| formula | system | functional | remark | result |
|---|---|---|---|---|
| the aqueous equilibrium [TaO(OH)4(H2O)]⁻ + C4H6O5 ⇌ [Ta(C4H3O5)(OH)3]⁻ + 3 H2O | ligand, in any protonation state: L-malate | ωB97M-V/SMD//B3LYP-D4 with 12 explicit outer waters | not checked against measurements, and ωB97M-V/SMD's mean absolute error on binding constants is 2.5 log units | logarithmic equilibrium constant log K at 25 °C 11.7; Δ_rG⦵(25 °C) -66.9 kJ mol⁻¹ |
| [Hf(OH)4(H2O)2](aq) + C3H7NO3 ⇌ [Hf(C3H6NO3)(OH)3(H2O)](aq) + 2 H2O | ligand, in any protonation state: L-serinate | PBE0-D3(BJ)/SMD//B3LYP-D4 with 12 explicit outer waters | not checked against measurements, and ωB97M-V/SMD's mean absolute error on binding constants is 2.5 log units | logarithmic equilibrium constant log K at 25 °C 5.7 |